We ran HSE06 hybrid DFT on Mg on Si's site next to vanadium (V, which isn't a vacancy) on Si's site in 4H-SiC (P63mc) (4H polytype, charge +1, spin 1, on the hexagonal site of Si and the quasi-cubic site of Si, about Cs symmetry, nucleus: C with 4 Si at 1.88 to 1.90 Å, 2.9 Å from the atom with the most spin, mean of 2 alike) and found that its A_iso(¹³C) is 5.08 MHz, its axial component b of the carbon-13 hyperfine tensor (A∥ = a + 2b) is 3.08 MHz, its spin-up minus spin-down electron count in the atom's Voronoi cell is 0.055 electrons, its local s-channel spin population (PAW-sphere projection) is 0.003 electrons and its Np↑ − Np↓ in the atom's PAW sphere is 0.034 electrons.
We ran HSE06 hybrid DFT on a substitutional gallium atom in C (No. 227) (charge 0, spin 1/2, about C3v symmetry, nucleus: C with 3 C at 1.50 to 1.52 Å and 1 Ga at 1.78 Å, 2.92 Å from the atom with the most spin, mean of 3 alike) and found that its A_iso(¹³C) is 2.15 MHz, its axial component b of the carbon-13 hyperfine tensor (A∥ = a + 2b) is 4.88 MHz, its spin-up minus spin-down electron count in the atom's Voronoi cell is 0.035 electrons, its local s-channel spin population (PAW-sphere projection) is 0.001 electrons and its Np↑ − Np↓ in the atom's PAW sphere is 0.024 electrons.